First-principles data

Within PBEsol on r2SCAN+rVV10 geometries, a free-standing (001) film of 2 cation layers cut from tetragonal (P42/nmc) Hf0.5Zr0.5O2 (indexed on a 3.6 × 3.6 × 5.2 Å cell, Hf and Zr in alternate planes, bare, held to its symmetry) (remark: not checked against measurements; keeps its phase only while its symmetry is held) is found to have a surface energy σ (mean of both faces) of 1.28 J/m², a total energy relative to the bulk m-phase (P21/c) of 1130.2 meV per cation and an absolute value of the vacuum-level discontinuity across the film of 0.00 eV.
a freestanding (110)-oriented tetragonal ZrO2 (P42/nmc) thin film with a thickness of 6 cation layers (indexed on a 3.6 × 3.6 × 5.2 Å cell, with 2 H2O taken up on each face per 26 Å² cell) was studied in r2SCAN+rVV10 (remark: this method missed its lab check), where its surface energy σ (mean of both faces, relative to the crystal and free H2O at 0 K) equals -0.23 J/m² and its average adsorption energy E_ads per H2O molecule, referenced to the clean slab (negative if favourable) equals -1.951 eV.
Within LDA on r2SCAN+rVV10 geometries, a freestanding HfO2 membrane with (010) faces and 6 cation layers, derived from the monoclinic P21/c polymorph (at +3% biaxial strain, bare) (remark: not checked against measurements) is found to have a surface energy σ (mean of both faces, relative to the equally strained crystal) of 1.92 J/m², a ΔE vs. unstrained bulk m-phase (P21/c) of 640.4 meV per cation, a total energy of the uncleaved crystal at matching strain relative to that of undeformed monoclinic bulk (space group P21/c) of 81.5 meV per cation and an absolute value of the vacuum-level discontinuity across the film of 0.00 eV.